Calculated properties

thortveitite-type scandium digermanate in C2/m, No. 12, point defect Li$_{\mathrm{Ge}}$, 25% Li-doped
functional: r²SCAN0
calculated gap between filled and empty levels: 3.124 eV
net spin moment of the cell: 3 μB
largest spin moment on one atom: 0.720 μB